Computed values

1. a-SiO2 slab with 4.1 surface OH per nm², reaction O-H* + MoOF4 → O-MoOF3* + HF, 1.45 nm² periodic slab, gas held at 10 Pa: transition-state theory on r²SCAN+rVV10 (remark: not checked against measurements; one patch of a glass that a learned potential made; the slab has a lower form) EA (Arrhenius) for volatile product desorption at 250 °C 0.24 eV, log10(ν_des / s⁻¹) of the gaseous product at 250 °C 15.3, log10 of the desorption rate constant of the gaseous product in s⁻¹ at 250 °C 12.9
2. amorphous Si3N4 with 4.3×10¹⁴ cm⁻² NH2 and 4.3×10¹⁴ cm⁻² NH, reaction N-H* + SiCl4 → N-SiCl3* + HCl, 1.16 nm² periodic slab, gas held at 10 Pa: transition-state theory on HSE06-D3(BJ)//r²SCAN+rVV10 (remark: not checked against measurements; its edge-sharing tetrahedra may be unusually reactive; one patch of a glass that a learned potential made; the adsorbed by-product has given its proton to another atom; the slab has a lower form) EA (Arrhenius) for volatile product desorption at 250 °C 1.22 eV, log10 of the desorption rate constant of the gaseous product in s⁻¹ at 250 °C 4.5
3. a-Ta2O5 slab with 4.7 surface OH per nm², reaction [C4H9O3P]H* + Ru(EtCp)2 → [C4H9O3P]Ru(EtCp)* + EtCpH (Ru(EtCp)2 = bis(ethylcyclopentadienyl)ruthenium) at a full inhibitor layer of butylphosphonic acid (bound by BuPO3H2 + OH* → PC4H10O3* + H2O; 4.7 per nm²), less one molecule per cell,, 1.27 nm² periodic slab, gas held at 10 Pa: transition-state theory on optB88-vdW//r²SCAN+rVV10 (remark: not checked against measurements; one patch of a glass that a learned potential made; the reference layer relaxed to a lower form; the separated products may be too high; the slab has a lower form; with estimated vibrations) EA (Arrhenius) for volatile product desorption at 250 °C 1.63 eV, log10 of the desorption rate constant of the gaseous product in s⁻¹ at 250 °C 4.0
4. a-Al2O3 slab with 7.2 surface OH per nm², reaction O-H* + Hf(OtBu)4 → O-Hf(OtBu)3* + tBuOH (Hf(OtBu)4 = tetrakis(tert-butoxo)hafnium), 2.22 nm² periodic slab, gas held at 10 Pa: transition-state theory on ωB97M-V//r²SCAN+rVV10 (remark: not checked against measurements; one patch of a glass that a learned potential made; other bonds change too; the slab has a lower form) EA (Arrhenius) for volatile product desorption at 250 °C 0.73 eV, log10 of the desorption rate constant of the gaseous product in s⁻¹ at 250 °C 12.1
5. a-HfO2 slab with 6.7 surface OH per nm², reaction Ru(tmm)(CO)3 → Ru(tmm)(CO)2* + CO (Ru(tmm)(CO)3 = tricarbonyl(trimethylenemethane)ruthenium) at a full inhibitor layer of bis(dimethylamino)dimethylsilane (bound by SiMe2(NMe2)2 + H* → SiC4H12N* + C2H7N; 1.7 per nm²), less one molecule per cell,, 1.19 nm² periodic slab, gas held at 10 Pa: transition-state theory on rev-vdW-DF2//r²SCAN+rVV10 (remark: not checked against measurements; one patch of a glass that a learned potential made; with estimated vibrations) EA (Arrhenius) for volatile product desorption at 250 °C 0.40 eV, log10 of the desorption rate constant of the gaseous product in s⁻¹ at 250 °C 10.1
6. θ-TaN(0001), with a full layer of NH in the places of the next N, reaction N-H* + HfCl4 → N-HfCl3* + HCl, 0.89 nm² periodic slab, gas held at 10 Pa: transition-state theory on rev-vdW-DF2//r²SCAN+rVV10 (remark: not checked against measurements; its electronic state is in doubt) EA (Arrhenius) for volatile product desorption at 250 °C 0.32 eV, log10 of the desorption rate constant of the gaseous product in s⁻¹ at 250 °C 11.2